{"compound": "Sr2Ir3O8 (110)", "space_group": "C2/m", "system": "slab: large", "method": "r2SCAN", "adsorption energy of H by r2SCAN [eV]": -0.75, "adsorption energy of CH3 by r2SCAN [eV]": -0.08, "adsorption energy of H less that of CH3 by r2SCAN [eV]": -0.66}
{"compound": "Ta5H3", "space_group": "P1", "method": "r2SCAN", "adsorption energy of H by r2SCAN [eV]": -1.24}
{"compound": "Ta6CN (2-1-12)", "space_group": "P-31c", "method": "r2SCAN", "adsorption energy of H by r2SCAN [eV]": -1.194}
{"compound": "Hf4ZrC5", "space_group": "I4/m", "method": "r2SCAN", "adsorption energy of H by r2SCAN [eV]": -0.53}
{"compound": "HfTaTe", "space_group": "P4/nmm", "system": "(001) surface, slab: large", "method": "r2SCAN", "adsorption energy of H by r2SCAN [eV]": 0.585}
{"compound": "CaPd2P2 (112)", "space_group": "I4/mmm", "method": "r2SCAN", "adsorption energy of H by r2SCAN [eV]": -0.32, "adsorption energy of CO by r2SCAN [eV]": -1.171, "adsorption energy of H less that of CO by r2SCAN [eV]": 0.85}
{"compound": "Mn4Ni15Sb (115)", "space_group": "P4/mmm", "system": "slab: large", "method": "r2SCAN", "adsorption energy of H by r2SCAN [eV]": -0.82}
{"compound": "V6MoMn (100)", "space_group": "P4/mmm", "method": "r2SCAN", "adsorption energy of H by r2SCAN [eV]": -1.015}
{"compound": "Cr2Mn3Ga (11-20)", "space_group": "P-3m1", "system": "slab: large", "method": "r2SCAN", "adsorption energy of H by r2SCAN [eV]": -0.62, "adsorption energy of CO by r2SCAN [eV]": -1.26, "adsorption energy of H less that of CO by r2SCAN [eV]": 0.64}
{"compound": "La2Ag3", "space_group": "Cmcm", "system": "(010) surface", "method": "r2SCAN", "adsorption energy of H by r2SCAN [eV]": -0.61}
{"compound": "Hf4AlC2 (001)", "space_group": "Cmcm", "method": "r2SCAN", "adsorption energy of H by r2SCAN [eV]": -1.49}